When Ni₂CuAl₃ (1 1 0) (space group P4/mmm) (slab thickness = 8.2 Å) is calculated with DFT-LDA, the work function φ is 4.8 eV.

When Sc₃Pd₂Zn₃ (101̄0) (space group P6̄2m) (slab thickness = 11.9 Å) is calculated with HISS+SOC, the work function φ is 3.4 eV.

We ran DFT-LDA on the (100) surface of Ca2Al3 (space group Fdd2) (10.1 Å film) and found that its work function φ is 3.3 eV.

When CoNi₂Se₄ (0 1 0) (space group C2/m) (slab thickness = 5.4 Å) is calculated with r²SCAN, the work function φ is 5.2 eV.

We ran r²SCAN+rVV10 on the (010) surface of Sc6NiGa5 (space group Cmmm) (13.9 Å film) (remark: doubtful: the result may have an error that comes from the set-up or the analysis) and found that its work function φ is 3.9 eV.

We ran HSE on Ba₅Mg₄In₄ (1 0 1) (space group C2/m) (slab thickness = 9.4 Å) (remark: doubtful: the cells may differ in a second way, such as a distortion that only some of them made, so their differences needn't come from the stated change) and found that its work function φ is 2.3 eV.

We ran HISS on LaPdSn₂ (1 0 0) (space group Cmcm) (slab thickness = 6.7 Å) and found that its work function φ is 3.9 eV.

We ran GGA-PBEsol on WCu₄Al₃ (1 1 0) (space group P4/mmm) (slab thickness = 9.7 Å) and found that its work function φ is 4.5 eV.

We ran PBEsol+SOC on TmAu₂ (0 0 1) (space group I4/mmm) (slab thickness = 4.5 Å) and found that its work function φ is 4.6 eV.

When the (010) surface of Sc6BiSe3 (space group P21/m) (5.8 Å film) is calculated with GGA-PBEsol, the work function φ is 3.4 eV.

When a 2D sheet of Ta₂NiS₄ (space group P3̄m1) (2L) is calculated with HSE06+D3(BJ) (remark: doubtful), the work function φ is 5.9 eV.

We ran WC on Ta₂NbSi₂ (1 0 0) (space group P4/mbm) (slab thickness = 13.4 Å) and found that its work function φ is 4.5 eV.

When Zr₆PdIn (1 0 0) (space group I4/mmm) (slab thickness = 6.6 Å) is calculated with GGA-PBEsol, the work function φ is 3.9 eV.

When a (110) thin film of MgTi₂Mo (around 9 Å in thickness, indices relative to the ordered structure's axes, outermost Mg exchanged for Cd) is calculated with GGA-PBEsol, the work function φ is 4.4 eV.

When the (100) surface of HfGeTe (space group P4/nmm) (3.8 Å film) is calculated with rev-vdW-DF2 (remark: doubtful), the work function φ is 4.5 eV.

When Ag₂In₃ (1 0 0) (space group C2/m) (slab thickness = 9.0 Å) is calculated with r²SCAN, the work function φ is 4.2 eV.

When Pt₄Zn₃Ga (1 0 0) (space group I4/mmm) (slab thickness = 8.0 Å) is calculated with r²SCAN, the work function φ is 4.8 eV.

When SrCuZn₂Ga (0 1 0) (space group Imm2) (slab thickness = 8.5 Å) is calculated with GGA-PBEsol, the work function φ is 3.6 eV.

When the (001) surface of MgGaAs (space group C2) (15.0 Å film) is calculated with HSE (remark: doubtful: the cell's symmetry or starting geometry may have kept it from a lower structure), the work function φ is 3.3 eV.

When the (010) surface of Pd8GaTe2 (space group P-1) (12.0 Å film) is calculated with EV93, the work function φ is 4.0 eV.

We ran optB88-vdW on the (110) surface of La3Zn2Al (space group P4/mmm) (7.8 Å film) and found that its work function φ is 3.3 eV.

When LaZrPd₂ (1 1 0) (space group P4/mmm) (slab thickness = 9.5 Å) is calculated with AM05, the work function φ is 2.5 eV.

When Pd₈CuSi₂ (0 0 1) (space group Immm) (slab thickness = 17.1 Å) is calculated with r²SCAN, the work function φ is 5.0 eV.

We ran GGA-PBEsol on WCo₂Ni (1 0 0) (space group I4̄m2) (slab thickness = 3.5 Å) (remark: doubtful: this method may have relaxed the cell to another structure than the given one) and found that its work function φ is 4.8 eV.